First-principles data

Task: estimate the PBE0-D3(BJ) result for the gas-phase reaction Al(NiPr2)3 → Al(NHiPr)(NiPr2)2 + propene (remark: not checked against measurements).
Answer: Δ‡H at 298 K (one step) 262.3 kJ/mol and single-step entropy of activation, ΔS‡, at 298 K and 1 bar -7 J/(mol K)

Q: What does ωB97M-V//PBE0-D3(BJ) give for the gas-phase reaction ZrCp2Me2 + NH3 → ZrCp2Me(NH2) + CH4 (remark: not checked against measurements; the barrier from the reactants' complex may be much higher)?
A: The single-step enthalpy of the transition state relative to separated reactants at 298 K is 71.1 kJ/mol, the apparent Gibbs free energy barrier of the single step at 298 K and 1 bar, relative to infinitely separated reactants is 120 kJ/mol, the apparent Gibbs free energy barrier of the single step at 500 K and 1 bar, relative to infinitely separated reactants is 153 kJ/mol and the apparent Gibbs free energy barrier of the single step at 700 K and 1 bar, relative to infinitely separated reactants is 186 kJ/mol.

Q: What does PW6B95-D3(BJ)//ωB97X-D3(BJ) give for the formation of Rh(C₂H₅)ClI(PF₃) from RhCl(PF₃) and CH₃CH₂I by gas-phase oxidative addition (remark: the same calculation in ωB97M-V missed its lab check on activation energies; backside and radical paths weren't searched)?
A: The TS enthalpy relative to isolated reactants (triplet surface, T = 298 K) is 5.1 kJ/mol.

Q: What does PW6B95-D3(BJ)//ωB97X-D3(BJ) give for the homogeneous gas reaction OsO₄ + H₂ → OsH(O)₃(OH) (addition route) (remark: not checked against measurements)?
A: The ΔH‡ (298 K, singlet path, vs. separated reactants) is 227.4 kJ/mol.